First-principles data

Within r2SCAN, the (101) surface of Pt4NiAg in P4/mmm (8.0 Å thick film) is found to have a surface energy per unit area of 1.9 J m-2. Within WC, the (100) surface of La3CoBi in I4/mcm (3.7 Å thick film) (remark: doubtful: it includes the strain energy of another functional's geometry) is found to have a surface energy per unit area of 1.1 J m-2. Within PBEsol, the (101) surface of Hf4NiSn in P4/mcc (8.4 Å film) is found to have a surface energy per unit area of 1.7 J m-2. Within BLYP, the (100) surface of MgCdSSe in Pmn2_1 (10.4 Å thick film) (remark: doubtful: it includes the strain energy of another functional's geometry) is found to have a surface energy per unit area of 0.3 J m-2. Within r2SCAN, the (100) surface of ScAuAg in P4/nmm (7.0 Å thick film) is found to have a surface energy per unit area of 1.6 J m-2. The (001) surface of LiTiSi2O6 in C2/c (7.4 Å thick film) was studied in PBEsol (remark: doubtful), where its surface energy per unit area equals 1.5 J m-2. The (010) surface of In3P2As in Cc (18.9 Å thick film) was studied in MACE-MPA-0 (machine-learned potential), where its surface energy per unit area equals 0.5 J m-2. Within MS0, the (110) surface of TiAu2Al in P4/mmm (6.5 Å thick film) (remark: doubtful: it includes the strain energy of another functional's geometry) is found to have a surface energy per unit area of 1.3 J m-2. Within MACE-MPA-0 (machine-learned potential), the (11-20) surface of YMn2Si in R3m (5.8 Å film) is found to have a surface energy per unit area of 1.7 J m-2. Within PET-MAD-S 1.6 (machine-learned potential), the (110) surface of Ti8C3N2 in C2/m (15.4 Å thick film) is found to have a surface energy per unit area of 2.5 J m-2. The (110) surface of Hf2RhZn in P4/mmm (11.6 Å thick film) was studied in SevenNet-0 (machine-learned potential), where its surface energy per unit area equals 1.4 J m-2. The (110) surface of MnAu2Zn in Fm-3m (8.9 Å thick film) was studied in optPBE-vdW (remark: doubtful: it includes the strain energy of another functional's geometry), where its surface energy per unit area equals 1.0 J m-2.